{"compound": "CaAuAl(101̄0) surface", "space_group": "P6̄2m, No. 189", "system": "film thickness 12.3 Å", "method": "PET-OMAD-S (machine-learned potential)", "surface formation energy [J m⁻²]": 0.87}
{"compound": "Li₃Ba₂TaN₄(001) surface", "space_group": "C2/c, No. 15", "system": "film thickness 4.8 Å", "method": "GW (G0W0 from PBEsol)", "theoretical band gap [eV]": 2.43}
{"compound": "Mg₄Pd₂Ag₃(101̄0) surface", "space_group": "P3̄m1, No. 164", "system": "film thickness 7.8 Å", "method": "AM05", "workfunction [eV]": 3.64}
{"compound": "GeRhTe₃", "space_group": "R3̄, No. 148", "method": "r2SCAN+D3(BJ)", "cell volume per atom [Å³/atom]": 26.7}
{"compound": "Y₂CrPt₃Si₄", "space_group": "P4̄m2, No. 115", "system": "neutral H interstitial defect (Hᵢ), 30 atoms per supercell", "method": "DFT-PBEsol", "density of electronic states g(E) within roughly 0.4 eV on either side of the Fermi level [states/eV per atom]": 0.398, "spin polarisation near the Fermi level [%]": -5.68, "total magnetization of the cell [μ_B]": 6.351, "maximum spin magnetic moment on a single atom [μ_B]": 2.133}
{"compound": "PdNi₅", "space_group": "P3̄m1, No. 164", "method": "EAM (force field)", "bulk modulus B [GPa]": 166}
{"compound": "MgIn₃Sn₂(010) surface", "space_group": "Cmmm, No. 65", "system": "film thickness 14.3 Å", "method": "optB88-vdW", "remark": "doubtful: it includes the strain energy of another functional's geometry", "surface formation energy [J m⁻²]": 0.41}
{"compound": "HgZn₂S₂Te", "space_group": "P3m1, No. 156", "method": "EV93", "theoretical width of the largest electronic gap close to EF [eV]": 0.419, "theoretical E_gap (HOMO-LUMO) [eV]": 0.419}
{"compound": "HfZr₃O₈", "space_group": "P4̄m2, No. 115", "method": "DFT-HSE06", "theoretical width of the largest electronic gap close to EF [eV]": 5.811, "theoretical E_gap (HOMO-LUMO) [eV]": 5.811}
{"compound": "RuFeIr4", "space_group": "Pmmm", "system": "(110) surface, 4.4 Å film", "method": "LDA+SOC", "density of electronic states g(E) within roughly 0.2 eV on either side of the Fermi level [states/eV per atom]": 1.421, "maximum spin magnetic moment on a single atom [μ_B]": 2.414, "maximum on-site orbital magnetic moment (absolute value) [μ_B]": 0.099}
{"compound": "NbSn₃S₇Se", "space_group": "P3m1, No. 156", "system": "In-on-Sn substitution (In_Sn) (site 3 of 3), 1-in-9 replacement", "method": "DFT (LDA)", "density of electronic states g(E) within roughly 0.4 eV on either side of the Fermi level [states/eV per atom]": 0.351}
{"compound": "TaRu₂Ge(100) surface", "space_group": "I4/mmm, No. 139", "system": "film thickness 10.3 Å", "method": "BEEF-vdW", "density of electronic states g(E) within roughly 0.2 eV on either side of the Fermi level [states/eV per atom]": 0.743}
{"compound": "NaBH4", "space_group": "P42/nmc", "system": "(110) surface, 9.0 Å film", "method": "DFT-r2SCAN", "E_vac − E_CBM [eV]": 0.42}
{"compound": "WRu3Al2", "space_group": "P4/mmm", "system": "(110) surface, 8.5 Å film", "method": "DFT-r2SCAN", "average nearest-neighbor distance ⟨dNN⟩ [Å]": 2.553, "geometric slab thickness excluding atomic radii [Å]": 6.509, "shortest nearest-neighbor distance [Å]": 2.477}
{"compound": "TaSn4Se10", "space_group": "P-3m1", "system": "As substituting for Se (site 2 of 5), 1 in 30", "method": "HISS", "density of electronic states g(E) within roughly 0.4 eV on either side of the Fermi level [states/eV per atom]": 0.190}
{"compound": "BaAu₂Ga₂", "space_group": "P4/nmm, No. 129", "method": "r2SCAN+SOC", "density of electronic states g(E) within roughly 0.4 eV on either side of the Fermi level [states/eV per atom]": 0.508}